We ran PBEsol on Sb substituting for Ni (site 1 of 2) in Ni3V2O8 (space group Cmce) (1 in 6) and found that its total spin magnetic moment of the cell is 7.001 μB and its max. atomic spin moment ms is 1.308 μB.
When Te substituting for Se (2-fold site) in Ga5P3Se3 (space group Pm) (1 in 9) is calculated with r2SCAN, the energy of substitution is 0.71 eV.
When the neutral calcium vacancy in Ca3TaNb3N8 (space group R-3m) (vs. pure elements, 30 atoms/cell) is calculated with r2SCAN, the energy of formation is 2.89 eV.
We ran PBEsol+D3(BJ) on the (010) surface of MgCdZnSe3 (space group Imm2) (4.2 Å film) (remark: doubtful: it includes the strain energy of another functional's geometry) and found that its surface energy γ is 0.54 J/m2.
When Fe5Co (space group P-3m1) is calculated with HSE06 (remark: doubtful: the cells may be in different spin or electronic states, so their differences needn't come from the stated change), the DOS within ~0.4 eV of EF is 0.860 states/eV per atom.
We ran HSE06 on substitutional ruthenium on the iridium site in La2IrGe3 (space group P6/mmm) (1 out of 4) and found that its energy of substitution is 0.94 eV.
We ran HSE06 on Sc5PSe4 (space group I4/m) (remark: doubtful: it includes the strain energy of another functional's geometry) and found that its ΔHf is -1.80 eV atom⁻¹.
When a (11-20) film of SrAl (about 9 Å thick, with In for the outermost Al) is calculated with optB88-vdW, the DOS within ~0.2 eV of EF is 1.016 states/eV per atom.
When substitutional platinum on the calcium site in triclinic CaGe2O5 (1 out of 4) is calculated with PBEsol, the energy of substitution is 8.43 eV.
When the KHO (010) surface (space group P2_1/c) (7.9 Å thick film) is calculated with HSEsol, the computed minimum direct band gap is 4.311 eV.
When the YPdZn (10-10) surface (space group P-62m) (18.7 Å thick film) is calculated with r2SCAN, the computed band gap is 0.00 eV.
When a neutral gallium-on-magnesium antisite defect in Mg3Y3PdGa2 (space group P31m) (supercell size: 27 atoms) is calculated with HSE06, the DOS within ~0.4 eV of EF is 0.479 states/eV per atom.
When substitutional molybdenum on the ruthenium site in WC-type RuB (1 out of 18) is calculated with PBEsol, the energy of substitution is 0.72 eV.
We ran r2SCAN on a neutral interstitial hydrogen atom in ordered In0.4Ga0.4Al0.2N (space group I-4m2) (supercell size: 50 atoms) and found that its computed max. energy gap near EF is 1.171 eV and its computed energy gap between occupied and unoccupied states is 0.000 eV.
When MgZn5S5Te (space group P3m1) is calculated with HSE06, the computed max. energy gap near EF is 1.280 eV and the computed energy gap between occupied and unoccupied states is 1.280 eV.
We ran PBEsol on the RhIn2 (111) surface (space group Fm-3m) (7.2 Å thick film) and found that its surface energy γ is 0.98 J/m2.
When ZnO (space group F-43m) is calculated with WC, the computed max. energy gap near EF is 0.813 eV and the computed energy gap between occupied and unoccupied states is 0.813 eV. In the lab, it shows a band gap of 3.27 eV (zinc blende).
We ran HSE06 on a neutral La vacancy in LaNi2O4 (space group I41/a) (28-atom cell) and found that its computed max. energy gap near EF is 2.111 eV, its computed energy gap between occupied and unoccupied states is 2.111 eV, its total spin magnetic moment of the cell is 7 μB and its max. atomic spin moment ms is 0.860 μB.
We ran HSE06 on MoW2Mn6Si3 (space group C2/m) and found that its ΔHf is 0.53 eV atom⁻¹.
We ran HSE06 on substitutional copper on the chromium site in Cr2InS4 (space group I4_1/amd) (1 out of 8) and found that its total spin magnetic moment of the cell is 22.58 μB and its max. atomic spin moment ms is 3.336 μB.
When Mg3PtPd (space group Cmcm) is calculated with OFR2 (remark: doubtful: it includes the strain energy of another functional's geometry), the ΔHf is -0.64 eV atom⁻¹.
We ran HSE03 on a sheet of PdSe6I2 (space group P-1) (1 layer) and found that its E_vac − E_CBM is 4.22 eV.
We ran r2SCAN+D3(BJ)-ATM on substitutional lutetium on the tantalum site in alpha-Ta2C (space group P-3m1) (1 out of 18) and found that its energy of substitution is 1.16 eV.
When the (311) face of damiaoite (PtIn2) (5.8 Å thick film) is calculated with r2SCAN+SOC (remark: doubtful: it includes the strain energy of another functional's geometry), the surface energy γ is 1.19 J/m2.